Simulation summary

baddeleyite-type HfO2, Ti_Hf center, charge -1, spin 1/2, about C1 symmetry, nucleus: Ti with 7 O at 2.03 to 2.32 Å, part of the defect and with the most spin by HSE06 hybrid DFT (remark: transition-metal guests' couplings missed their lab check; the orbital term is left out, and may be large) => anisotropic HFCC b(⁴⁷Ti) in A∥ = A_iso + 2b 16.7 MHz
rutile TiO2 [P42/mnm], interstitial H next to interstitial H, charge 0, spin 1, about C1 symmetry, nucleus: Ti with 6 O at 1.98 to 2.04 Å, with the most spin by r2SCAN on HSE06 geometries (remark: hardly checked against measurements for such a metal; the orbital term is left out, and may be large; in a test radical the isotropic part was over 25% off the all-electron value) => anisotropic HFCC b(⁴⁷Ti) in A∥ = A_iso + 2b 4.24 MHz
β-Si3N4 [P6_3/m, #176], Ti_Si center, charge -2, spin 1, about Cs symmetry, nucleus: Ti with 5 N at 1.96 to 2.67 Å, part of the defect and with the most spin by r2SCAN on HSE06 geometries (remark: transition-metal guests' couplings missed their lab check; the orbital term is left out, and may be large; in a test radical the isotropic part was over 25% off the all-electron value) => anisotropic HFCC b(⁴⁷Ti) in A∥ = A_iso + 2b 3.50 MHz